{"compound": "Pd1 Si1 Zr1", "space_group": "Pnma", "system": "Cd-on-Pd substitution, on 1 of 8 sublattice sites", "method": "LDA", "remark": "doubtful: it includes the strain energy of another functional's geometry", "substitution energy E_sub [eV]": 2.20}
{"compound": "ordered Mg0.5Zn0.5Ni2", "space_group": "F-43m", "system": "neutral Ni-on-Zn antisite defect, simulation box of 24 atoms", "method": "PBEsol", "DOS within ~0.4 eV of E_F [states/eV per atom]": 1.050}
{"compound": "(100) ordered Sn0.4Ge0.6Se0.2Te0.8 surface", "space_group": "Imm2", "system": "4.2 Å slab", "method": "r2SCAN", "E_vac − E_CBM [eV]": 4.06}
{"compound": "ZrTa2N", "space_group": "P4/nmm", "system": "C substituting for N, 1 in 8", "method": "r2SCAN", "unit-cell edge length a [Å]": 3.326, "c-axis lattice parameter [Å]": 11.19, "average distance from the dopant site to its 6 nearest neighbors [Å]": 2.288, "volumetric strain based on volume per atom [%]": 0.449}